Computed values

1. an O vacancy with added NH near the interface of amorphous SiO2 on amorphous InGaZnO4 (model 2), 1.3 Å into the amorphous InGaZnO4 from interface 2: HSE (remark: one site in one model; includes a wider rearrangement of the stack; an unsure charge correction; its depth differs with its charge; this method missed its lab check) (+3/+2) charge transition level above the VBM of amorphous InGaZnO₄ 1.40 eV